## ZnSe in R3m, rhombohedral, (11-20)-oriented surface, terminated by ZnSe over ZnSe
r2SCAN results
half the trace of the surface stress tensor (tensile positive): 0.2 N/m

## LaIr3Ge2 in P6/mmm, hexagonal, (10-10)-oriented surface, terminated by a half layer of Ir over Ge
r2SCAN results
half the trace of the surface stress tensor (tensile positive): 1.8 N/m

## BaTeSe3 in Pnma, orthorhombic, (100)-oriented surface, terminated by Te over 3 Se
r2SCAN+rVV10 results
half the trace of the surface stress tensor (tensile positive): 0.2 N/m

## YHg2 in P6/mmm, hexagonal, (0001)-oriented surface, terminated by a half layer of Hg over Y
r2SCAN results
half the trace of the surface stress tensor (tensile positive): 0.6 N/m

## Sc5Ag4Zn in P4/mmm, (110) surface, ending in Sc5Ag4Zn over Sc5Ag4Zn
r2SCAN results
half the trace of the surface stress tensor (tensile positive): 1.1 N/m

## GdP5 in P21/m, (10-1) surface, ending in 2 P over GdP2
r2SCAN results
half the trace of the surface stress tensor (tensile positive): 0.4 N/m

## Sr4Sn3O10 in I4/mmm, tetragonal, (001)-oriented surface, terminated by O over Sr
r2SCAN results
half the trace of the surface stress tensor (tensile positive): 1.3 N/m

## CaAg2IrF8 in P2/m, (001) surface, ending in half a plane of Ag over F
r2SCAN results
half the trace of the surface stress tensor (tensile positive): -0.9 N/m

## Heusler Fe2TiGa, (110)-oriented surface, terminated by Fe2TiGa over Fe2TiGa
r2SCAN results
half the trace of the surface stress tensor (tensile positive): 1.4 N/m

## Hf3TaC4 in R-3m, rhombohedral, (01-18)-oriented surface, terminated by Hf3TaC4 over Hf3TaC4
r2SCAN results
half the trace of the surface stress tensor (tensile positive): 3.2 N/m

## Ba6PdAg in P-31c, trigonal, (0001)-oriented surface, terminated by a half layer of Ag over 3 Ba
r2SCAN results
half the trace of the surface stress tensor (tensile positive): -0.1 N/m

## Ti6PdSb in Pm-3, (111) surface, ending in half a plane of Sb over 3 Ti
r2SCAN results
half the trace of the surface stress tensor (tensile positive): 1.4 N/m